Computed values

pristine Ru(0001), reaction HfCp(NMe2)3 → Hf(C5H5)(NMe2)2* + NMe2* (HfCp(NMe2)3 = (cyclopentadienyl)tris(dimethylamido)hafnium) at a full inhibitor layer of CF3COOH (bound by CF3COOH → C2O2F3* + ½ H2; 6.3 per nm²), less one molecule per cell,, cell footprint 1.57 nm², gas pressure set to 10 Pa
functional: transition-state theory on r2SCAN+rVV10
remark: not checked against measurements; an unconfirmed saddle; the adsorbed precursor is ionized, so this holds only at about one per cell; the inhibitors move aside, over an unknown barrier; with estimated vibrations
log10 of the prefactor of the reaction from the adsorbed state in s⁻¹ at 250 °C: 8.4
log10 k_fwd (k_fwd in s⁻¹, adsorbed reactant) at 250 °C: -6.0

amorphous SiO2 with 4.1 OH per 100 Å² of surface, reaction O-H* + RuCpEt(CO)2 → O-Ru(C5H5)(CO)2* + C2H6 (RuCpEt(CO)2 = dicarbonyl(cyclopentadienyl)(ethyl)ruthenium) at a full inhibitor layer of (dimethylamino)trimethylsilane (bound by SiMe3(NMe2) + H* → SiC3H9* + C2H7N; 2.8 per nm²), cell footprint 1.45 nm², gas pressure set to 10 Pa
functional: transition-state theory on r2SCAN+rVV10
remark: not checked against measurements; from a constrained structure, not a true saddle; one patch of a glass that a learned potential made; the slab has a lower form; with estimated vibrations
log10 of the prefactor of the reaction from the adsorbed state in s⁻¹ at 250 °C: 12.8
log10 k_fwd (k_fwd in s⁻¹, adsorbed reactant) at 250 °C: -23.4